Compound & Space group & System & Method & Density of states within about 0.2 eV of the Fermi level [states/eV per atom] \\
\hline
IrRu & P4/mmm & (1 1 0) face, slab thickness = 9.5 Å & PBE & 1.292 \\